| compound | system | functional | remark | shortest Mo_ads–Mo_surf distance [Å] | shortest Br–Mo bond length between adsorbate and surface [Å] | shortest O–Mo bond length between adsorbate and surface [Å] | longest molybdenum-bromine bond length in the adsorbate [Å] | intramolecular Mo–O bond length of the adsorbed species [Å] |
|---|---|---|---|---|---|---|---|---|
| MoOBr$_3$ on Mo(110) with 8.9 preadsorbed C atoms per nm² | supercell area of 1.12 nm² | rev-vdW-DF2 | the surface itself rearranges; an adsorbed state may be short-lived; the layer has a lower arrangement that the search missed; may include a further rebuilding of the surface | 2.41 | 2.68 | 2.07 | 2.79 | 2.09 |